Simulation summary

We ran rev-vdW-DF2 on the reaction CHCHCHCCHCH* → CHCHCCHCHC* + H* on Rh(100) (remark: not checked against measurements) and found that its reaction energy (each species adsorbed separately) is -0.16 eV.

We ran RPBE//rev-vdW-DF2 on MoI<sub>4</sub>* + SiI<sub>3</sub>* → MoI<sub>3</sub>* + SiI<sub>4</sub>* over the Si-terminated (10-11) surface of the hexagonal polymorph of MoSi<sub>2</sub> (remark: this method puts whole depositions too far uphill; the surface itself rearranges; an adsorbate has partly split) and found that its reaction energy (each species adsorbed separately) is 0.29 eV.

When the dissociation of adsorbed CH<sub>3</sub>C(C)NCCHN into adsorbed CH<sub>3</sub>C(C)NC and HCN on mixed Al/Co-terminated CoAl(110) precovered with 14.3 aluminum atoms per nm² (slab area 0.91 × 10⁻¹⁴ cm² per cell) is calculated with rev-vdW-DF2 (remark: not checked against measurements; an adsorbed state may be short-lived), the reaction energy (each species adsorbed separately) is 0.72 eV.

We ran HSE06-D3(BJ)//r2SCAN+rVV10 on the reaction O-VO(OiPr)2* → O-VO(OH)(OiPr)* + MeCH=CH2 (alkene elimination; following O-H* + VO(OiPr)3 → O-VO(OiPr)2* + iPrOH; the grafted V is bonded to one O of the surface) on low-cristobalite SiO<sub>2</sub>(101) with 4.9 single silanol groups per square nanometre (slab model with a 1.63 nm² lateral cell) (remark: not checked against measurements) and found that its reaction energy (to the separated products) is 1.28 eV, its reaction energy (to the separated products, at the best site found) is 1.03 eV, its reaction energy (to the adsorbed products, before desorption) is 0.75 eV and its desorption energy of the gaseous product is 0.53 eV.

We ran optB88-vdW//rev-vdW-DF2 on the reaction CHCHCCH(O)CH2CH2CC* + O* → CCHCCH(O)CH2CH2CC* + OH* on Ir(100) (remark: not checked against measurements) and found that its reaction energy (each species adsorbed separately) is 0.34 eV.

When the surface reaction CH<sub>3</sub>C(CH<sub>3</sub>)OH_ads → CH<sub>3</sub>C(CH<sub>3</sub>)O_ads + H_ads on single-crystal Pt(111) is calculated with r2SCAN+rVV10//rev-vdW-DF2 (remark: not checked against measurements), the reaction energy (each species adsorbed separately) is 0.11 eV.

We ran r2SCAN+rVV10 on the reaction Ti-O + H2 → Ti-H + H-O of one molecule with one Ti-O bond in a-SrTiO<sub>3</sub> (for one 1.79 Å Ti–O bond chosen for a low-energy transition state, attacked Ti bonded to 5 O, leaving O bonded to 1 Ti and 3 Sr at 108°, 119° and 131° to that bond) (remark: this method missed its lab check on reaction energies; a learned potential made the glass; other bonds change too; the search is unsure in glasses with a metal; reducing the cations instead may be far more favourable; the attacked bond doesn't fully break) and found that its reaction energy (from the free gas and the empty glass, negative if favourable) is 0.26 eV.

When the reaction Si2H5* + H* → SiH2* + SiH4(g) (elimination from an adsorbed fragment; the group's SiH3 leaves with the other site's H, and its Si atom bonds to that site) at the two atoms of one dimer (Ge-Si2H5 and Ge-H) on otherwise hydrogen-covered germanium (001)-(2×1) surface (slab model with a 2.56 nm² lateral cell) is calculated with RPBE//r2SCAN+rVV10 (remark: not checked against measurements), the reaction energy (to the separated products) is 0.92 eV, the reaction energy (to the adsorbed products, before desorption) is 1.11 eV and the desorption energy of the gaseous product is -0.19 eV.